DFT results

* VPtSe₂Te₂ (P3m1, No. 156): r2SCAN+D3(BJ) average DOS within approximately ±0.2 eV of the Fermi level 0.498 states/eV per atom, spin polarization near EF 60.92 %, highest spin moment of any atom 1.838 μ_B
* Re₃S₄Se₂ (P3m1, No. 156): HLE17 average DOS within approximately ±0.2 eV of the Fermi level 0.919 states/eV per atom
* UGe3 (Pm-3m): PBEsol+SOC average DOS within approximately ±0.2 eV of the Fermi level 1.201 states/eV per atom
* ScTa₂Ga₄ (I4/mmm, No. 139), +1.5% biaxial strain in the (001) plane, other dimensions held: LDA+SOC average DOS within approximately ±0.2 eV of the Fermi level 0.404 states/eV per atom, energy relative to the unstrained structure 7.972 meV atom⁻¹, average in-plane normal stress (+ tensile, − compressive) 4.950 GPa
* NpCuPO (P4/nmm), +2.4% uniaxial strain along [001], other dimensions held: r²SCAN average DOS within approximately ±0.2 eV of the Fermi level 0.482 states/eV per atom, spin polarization near EF 89.09 %, highest spin moment of any atom 3.188 μ_B
* Sr₂PdLiAs₂ (P-6m2, No. 187): DFT-LDA average DOS within approximately ±0.2 eV of the Fermi level 0.555 states/eV per atom
* Hf3SSe3Te2 (Cm), -0.75% uniaxial strain along [010]: rev-vdW-DF2 average DOS within approximately ±0.2 eV of the Fermi level 0.149 states/eV per atom, energy relative to the unstrained structure 0.447 meV atom⁻¹, uniaxial stress (tension positive) -0.607 GPa
* Li₃PrBi₂ (P-3m1, No. 164): TASK average DOS within approximately ±0.2 eV of the Fermi level 0.666 states/eV per atom, spin polarization near EF 95.19 %, highest spin moment of any atom 1.994 μ_B
* 3R-tantalum disulphide (R3m, No. 160), -1% uniaxial strain along [1-100]: r2SCAN+D3(BJ) average DOS within approximately ±0.2 eV of the Fermi level 0.738 states/eV per atom, average electron speed at the Fermi level 2.728 10⁵ m/s, energy relative to the unstrained structure 1.175 meV atom⁻¹, uniaxial stress (tension positive) -1.869 GPa
* ZnCu₇ (Fm-3m, No. 225): r²SCAN average DOS within approximately ±0.2 eV of the Fermi level 0.294 states/eV per atom
* ZrMn₂P₂ (I4/mmm, No. 139): PBEsol+SOC average DOS within approximately ±0.2 eV of the Fermi level 0.811 states/eV per atom
* ScVFe2C (P4/mmm): PBEsol+SOC average DOS within approximately ±0.2 eV of the Fermi level 1.310 states/eV per atom
* TaRhAu (I4mm, No. 107): WC average DOS within approximately ±0.2 eV of the Fermi level 0.591 states/eV per atom, average electron speed at the Fermi level 3.553 10⁵ m/s
* Zr₂Ti₃Cr (R-3m, No. 166): rev-vdW-DF2+SOC average DOS within approximately ±0.2 eV of the Fermi level 1.581 states/eV per atom, highest spin moment of any atom 1.436 μ_B, magnitude of the largest atomic orbital magnetic moment 0.017 μ_B
* Ta₂CoAg (Pmm2, No. 25), on the lattice of Mo2CoAg: GGA-PBEsol average DOS within approximately ±0.2 eV of the Fermi level 0.934 states/eV per atom, average electron speed at the Fermi level 2.937 10⁵ m/s
* Ta5W2 (C2/m): HSE average DOS within approximately ±0.2 eV of the Fermi level 0.702 states/eV per atom
* NiAgIn₂ (P2₁/m, No. 11), on the lattice of NiAgSn2: GGA-PBEsol average DOS within approximately ±0.2 eV of the Fermi level 0.529 states/eV per atom
* VAu₃ (Pm-3m, No. 221), on the lattice of VRh3: GGA-PBEsol average DOS within approximately ±0.2 eV of the Fermi level 0.845 states/eV per atom, average electron speed at the Fermi level 2.515 10⁵ m/s, spin polarization near EF 20.74 %, highest spin moment of any atom 2.416 μ_B
* ScNiGa (P-62m, No. 189), on the lattice of ScPdGa: SCAN average DOS within approximately ±0.2 eV of the Fermi level 0.754 states/eV per atom
* TiTaFeIr (F-43m): r2SCAN+SOC average DOS within approximately ±0.2 eV of the Fermi level 0.620 states/eV per atom, highest spin moment of any atom 2.076 μ_B, magnitude of the largest atomic orbital magnetic moment 0.034 μ_B
* Cu3AuSn6 (R-3m): GGA-PBEsol average DOS within approximately ±0.2 eV of the Fermi level 0.412 states/eV per atom
* Nb₅Mo (P4/mmm, No. 123): GGA-PBEsol average DOS within approximately ±0.2 eV of the Fermi level 1.157 states/eV per atom
* ScInSi2 (P-3m1), on the lattice of ScAlSi2: AM05 average DOS within approximately ±0.2 eV of the Fermi level 0.283 states/eV per atom
* V₆N (P-31m, No. 162), on the lattice of Mn6N: GGA-PBEsol average DOS within approximately ±0.2 eV of the Fermi level 1.244 states/eV per atom